Within GAM, CsRb3Ge2Cl6Br2 in Amm2 is found to have a V/N of 35.4 Å³/atom. Within DFT (LDA), Mg incorporated on the Li sublattice (Mg<sub>Li</sub>) in orthorhombic LiB<sub>6</sub>C in Amm2, no. 38 (1/8 substitution) is found to have a computed maximum bandgap in the neighbourhood of the Fermi energy of 1.213 eV and a computed HOMO-LUMO gap of 0.000 eV. Within r2SCAN+SOC, the (001) surface of monoclinic SrGeN<sub>2</sub> in P2<sub>1</sub>/c, no. 14 (5.2 Å slab) is found to have a computed E<sub>g</sub>^dir of 1.756 eV. A neutral Ge vacancy in Fe4CoGe2 in R-3m (28-atom cell) was studied in DFT (r2SCAN), where its DOS within ~0.4 eV of E<sub>F</sub> equals 0.669 states/eV per atom, its spin polarisation near the Fermi level equals -44.14 % and its max. atomic spin moment m<sub>s</sub> equals 2.884 μ_B. The (111) surface of cubic titanium trialuminide (4.6 Å slab) was studied in PBEsol+DMFT, where its maximum PM-phase persistent d-shell moment equals 0.408 μ_B and its max. instantaneous d moment equals 1.691 μ_B. Within PET-OMAD-S+D3(BJ) (machine-learned potential), BeCd4Se4S in I-4 is found to have a Hill-averaged shear modulus G<sub>H</sub> of 19.44 GPa, a VRH-averaged elastic modulus E of 52.76 GPa, a stiffness matrix element C11 of 81.44 GPa, a stiffness matrix element C12 of 47.41 GPa, a stiffness matrix element C13 of 54.32 GPa and a stiffness matrix element C33 of 79.07 GPa. Within AM05, the (001) surface of tetragonal K<sub>2</sub>NiCl<sub>4</sub> in I4/mmm, no. 139 (15.0 Å slab) (remark: doubtful) is found to have a work function φ of 3.90 eV. monoclinic Ti<sub>4</sub>CO<sub>5</sub> in C2/m, no. 12 was studied in DFT (r2SCAN), where its V/N equals 10.9 Å³/atom. Mg5S3TeSe in Imm2 was studied in hybrid DFT (HSE06), where its V/N equals 19.8 Å³/atom. The (110) surface of tetragonal Zr<sub>4</sub>PdAu in P4/mmm, no. 123 (4.7 Å slab) was studied in DFT (r2SCAN), where its surface energy γ equals 1.76 J m-2. Within DFT (r2SCAN), the (11-20) surface of trigonal Zr<sub>2</sub>Ni<sub>3</sub>CuGa<sub>2</sub> in P3m1, no. 156 (10.2 Å slab) is found to have a work function φ of 4.36 eV. A sheet of TiTe2 in P63mc (1 layer) was studied in TM, where its DOS within ~0.2 eV of E<sub>F</sub> equals 0.453 states/eV per atom. La3In2Ge in P-3m1 was studied in vdW-DF3-opt1 (remark: doubtful: it includes the strain energy of another functional's geometry), where its formation energy from the elements equals -0.59 eV per atom. Within DFT (LDA), a (110) thin film of Ti<sub>3</sub>Te<sub>4</sub> (~7 Å thick, outermost Te replaced by Se) (remark: doubtful) is found to have a work function φ of 4.72 eV. Within mBEEF, tetragonal Al<sub>2</sub>Te<sub>2</sub>Se in I4<sub>1</sub>md, no. 109 is found to have a V/N of 35.2 Å³/atom. Zn incorporated on the Mg sublattice (Zn<sub>Mg</sub>) in tetragonal MgHfN<sub>2</sub> in I4<sub>1</sub>/amd, no. 141 (1/8 substitution) was studied in DFT (r2SCAN), where its unit cell dimension a equals 4.401 Å, its length of lattice vector c equals 9.147 Å, its mean distance between the dopant and its 6 nearest neighbours equals 2.285 Å and its relative change in volume per atom equals 0.113 %. Y substituting for Yb (9-fold site) in Yb5Ag3 in Fmmm (1 in 20) was studied in DFT (PBEsol) (remark: doubtful), where its ΔE<sub>sub</sub> equals 0.09 eV. Within hybrid DFT (HSE06), the (100) surface of tetragonal SrBe<sub>2</sub>N<sub>2</sub> in I4/mcm, no. 140 (5.6 Å slab) is found to have an IP of 4.73 eV. Within DFT (r2SCAN), H incorporated on the O sublattice (H<sub>O</sub>) (1-fold site) in triclinic Sn<sub>3</sub>PO<sub>4</sub>F<sub>3</sub> in P1, no. 1 (1/12 substitution) is found to have a total spin moment m<sub>s</sub> of the cell of 1 μ_B and a max. atomic spin moment m<sub>s</sub> of 0.045 μ_B. rhombohedral InAu<sub>3</sub>Sn<sub>3</sub> in R-3, no. 148 was studied in hybrid DFT (HSE06) (remark: doubtful: it includes the strain energy of another functional's geometry), where its formation energy from the elements equals -0.04 eV per atom. Within hybrid DFT (HSE06), monoclinic ScSe<sub>2</sub> in C2/m, no. 12 is found to have a unit cell dimension a of 14.31 Å, a b of 3.882 Å, a length of lattice vector c of 5.373 Å, a crystal density of 4.586 g/cm3, a mean nearest-neighbor separation of 2.578 Å and a conventional-cell β of 100.1 °. Within hybrid DFT (HSE06), Mg incorporated on the Al sublattice (Mg<sub>Al</sub>) (next to 4 P) in rhombohedral InAl<sub>3</sub>P<sub>3</sub>Sb in R3m, no. 160 (1/12 substitution) (remark: doubtful: it includes the strain energy of another functional's geometry) is found to have a ΔE<sub>sub</sub> of 0.44 eV. As incorporated on the Se sublattice (As<sub>Se</sub>) (site 3 of 3) in hexagonal In<sub>4</sub>Se<sub>3</sub>S in P6<sub>3</sub>mc, no. 186 (1/18 substitution) was studied in HSE06+D3(BJ), where its computed maximum bandgap in the neighbourhood of the Fermi energy equals 0.677 eV, its computed HOMO-LUMO gap equals 0.123 eV and its max. atomic spin moment m<sub>s</sub> equals 0.215 μ_B. Within hybrid DFT (HSE06), the (101) surface of tetragonal CaV<sub>2</sub>Ga<sub>4</sub> in I4/mmm, no. 139 (4.0 Å slab) is found to have a computed VBM–CBM gap of 0.00 eV.